Calculated properties

formula  space group  system  theory  result
Ba2Po5Te  P4/mmm  -  r²SCAN, from the optical spectrum  plasma energy of the free electrons 6.39 eV
Sr2Ga2I  R-3m  -  DFT-r2SCAN  energy of formation -1.03 eV/atom
hexagonal ScRuSi  -  -  DFT-r2SCAN  density 6.28 g/cm³; energy above competing phases -89 meV/atom; cohesive energy 5.97 eV/atom; states at Fermi level 0.21 per eV per atom
Be1 Mo3 Sn2 Ta3  #189  element: Sn  a learned potential, harmonic, on a structure that the potential relaxed and DFT didn't  lowest optical phonon at Γ (negative if imaginary) by a learned potential 83 cm⁻¹; highest phonon at Γ without the LO shift by a learned potential 611 cm⁻¹; lowest phonon among the waves that double the cell (negative if imaginary) by a learned potential 44 cm⁻¹; most imaginary phonon (negative, or 0 if there is none) by a learned potential 0 cm⁻¹; top of the phonon spectrum by a learned potential 617 cm⁻¹; mean phonon frequency by a learned potential 207 cm⁻¹
Ba3CaPt2  R3m  -  DFT-r2SCAN  width of the hyperbolic range of photon energy 0.00 eV; chroma C* 25; lightness L* 69; redness a* -8; yellowness b* 24; least plasma energy over polarisations 2.12 eV
Cl6 Cs2 Fe1 Li1  #225  -  r²SCAN+rVV10  energy of formation -1.90 eV/atom
Bi2 K1 Te4  #123  -  vdW-DF-cx  energy of formation -0.05 eV/atom
cubic antiperovskite Mg3SbN  -  -  DFT-r2SCAN  volume 16.5 Å³/atom
Au1 Nb6 Pd1  #200  -  r²SCAN+rVV10, from the optical spectrum  plasma energy of the free electrons 3.37 eV
C3 Cl2 Hf4  #164  -  r²SCAN+rVV10, for the best-conducting or the mean polarisation  energy of the lowest plasmon for the best-conducting or the mean polarisation 21.84 eV
β-ZrNI  -  -  r²SCAN+rVV10  volume 21.1 Å³/atom
Ag2 Mg1 Pd1  #123  -  DFT-PBEsol  volume 16.0 Å³/atom